{"compound": "ZrTi2MoN4", "space_group": "P4/mmm", "method": "MACE-MPA-0 (machine-learned potential)", "shear modulus (Hill average) [GPa]": 99.22, "Young's modulus (Hill average) [GPa]": 262.2, "elastic constant C11 [GPa]": 420.4, "elastic constant C12 [GPa]": 245.6, "elastic constant C13 [GPa]": 134.3, "elastic constant C33 [GPa]": 362.6}
{"compound": "lithium indium telluride LiInTe2", "space_group": "P3m1", "method": "PET-MAD-S 1.6 (machine-learned potential)", "shear modulus (Hill average) [GPa]": 8.99, "Young's modulus (Hill average) [GPa]": 23.94, "elastic constant C11 [GPa]": 44.46, "elastic constant C12 [GPa]": 20.79, "elastic constant C13 [GPa]": 11.67, "elastic constant C33 [GPa]": 38.37}
{"compound": "barium zirconium oxide Ba3Zr2O7", "space_group": "I4/mmm", "method": "rigid-ion Morse (force field)", "shear modulus (Hill average) [GPa]": 66.70, "Young's modulus (Hill average) [GPa]": 171.1, "elastic constant C11 [GPa]": 304.9, "elastic constant C12 [GPa]": 63.16, "elastic constant C13 [GPa]": 55.36, "elastic constant C33 [GPa]": 232.2}
{"compound": "Ca6AuAl", "space_group": "C2/m", "method": "PET-OMAD-S (machine-learned potential)", "shear modulus (Hill average) [GPa]": 12.57, "Young's modulus (Hill average) [GPa]": 31.96}
{"compound": "Ag-Bi compound Ag3Bi", "space_group": "Pm-3m", "method": "PET-OMAD-S (machine-learned potential)", "shear modulus (Hill average) [GPa]": 23.12, "Young's modulus (Hill average) [GPa]": 63.41, "elastic constant C11 [GPa]": 109.2, "elastic constant C12 [GPa]": 68.65, "elastic constant C44 [GPa]": 25.23, "Poisson's ratio (Hill average)": 0.371}
{"compound": "Na3AuO", "space_group": "Pm-3m", "method": "DFT-PBE", "shear modulus (Hill average) [GPa]": 20.27, "Young's modulus (Hill average) [GPa]": 50.00, "elastic constant C11 [GPa]": 61.17, "elastic constant C12 [GPa]": 16.35, "elastic constant C44 [GPa]": 18.95}
{"compound": "TiO2", "space_group": "Fd-3m", "measured": "TiO2 (phase not stated): Young's modulus 280 GPa (typical, dense ceramic); TiO2 (rutile, P42/mnm): shear modulus 108.1 GPa", "method": "DFT (LDA)", "shear modulus (Hill average) [GPa]": 17.49, "Young's modulus (Hill average) [GPa]": 49.62}
{"compound": "Hg8S7Se", "space_group": "P3m1", "method": "SevenNet-l3i5 (machine-learned potential)", "shear modulus (Hill average) [GPa]": 13.35, "Young's modulus (Hill average) [GPa]": 36.67, "elastic constant C11 [GPa]": 67.31, "elastic constant C12 [GPa]": 41.58, "elastic constant C13 [GPa]": 35.45, "elastic constant C33 [GPa]": 73.68}
{"compound": "Al-Co compound Al2Co", "space_group": "I4/mmm", "method": "MACE-MPA-0 (machine-learned potential)", "shear modulus (Hill average) [GPa]": 60.85, "Young's modulus (Hill average) [GPa]": 161.5, "Poisson's ratio (Hill average)": 0.327}
{"compound": "trigonal Te", "measured": "shear modulus 16 GPa (trigonal), Young's modulus 41 GPa, C11 32.7 GPa (trigonal, single crystal), C12 8.6 GPa (trigonal, single crystal, constant electric field), C13 25 GPa (trigonal, single crystal), C33 71.7 GPa (trigonal, single crystal, 298 K)", "method": "PBE+D4", "shear modulus (Hill average) [GPa]": 24.52, "Young's modulus (Hill average) [GPa]": 60.65, "elastic constant C11 [GPa]": 58.61, "elastic constant C12 [GPa]": 13.67, "elastic constant C13 [GPa]": 34.32, "elastic constant C33 [GPa]": 84.96}
{"compound": "Ga4Al2P3Sb3", "space_group": "Pm", "method": "PET-OMat-S (machine-learned potential)", "shear modulus (Hill average) [GPa]": 33.76, "Young's modulus (Hill average) [GPa]": 84.54, "Poisson's ratio (Hill average)": 0.252, "Vickers hardness (empirical estimate) [GPa]": 5.098, "longitudinal speed of sound in a polycrystal [km/s]": 4.848, "transverse speed of sound in a polycrystal [km/s]": 2.792}
{"compound": "GaAlNP", "space_group": "Pmc21", "method": "PET-OMat-S (machine-learned potential)", "shear modulus (Hill average) [GPa]": 68.91, "Young's modulus (Hill average) [GPa]": 172.1, "Poisson's ratio (Hill average)": 0.249, "Vickers hardness (empirical estimate) [GPa]": 10.40, "longitudinal speed of sound in a polycrystal [km/s]": 7.344, "transverse speed of sound in a polycrystal [km/s]": 4.247}